DFT results

Task: estimate the DFT-PBEsol result for diffusion of the Si self-interstitial along the metastable form of the coincidence interface of C54 TiSi2(001) with N-terminated wurtzite AlN(000-1) (matched at 4:9 surface cells, rotated by 0.1°, AlN strained by 2.5% and 1.9%, with a the shortest axis and c the longest) (remark: the same calculation in r2SCAN missed its lab check; an idealized interface; the defect's lowest form includes an antisite, and might come apart; the clean interface may be only metastable).
Answer: segregation energy relative to the same defect in bulk TiSi$_2$ (negative = favourable) -2.42 eV

Q: What does DFT-r2SCAN give for diffusion of the Ti self-interstitial along the coincidence interface of C54 TiSi2(001) with bcc Ta(110) (matched at 6:15 surface cells, rotated by 10.7°, Ta strained by 1.6% and 0.2%, with a the shortest axis and c the longest) (remark: this method missed its lab check; an idealized interface)?
A: The segregation energy relative to the same defect in bulk TiSi$_2$ (negative = favourable) is -3.15 eV.